According to PBEsol, monoclinic ScAl4InN6 (Cm) (remark: doubtful: it includes the strain energy of another functional's geometry) has a formation energy referenced to the C2/m phases of Sc5InN6 and Al5InN6 of 56.79 meV per atom.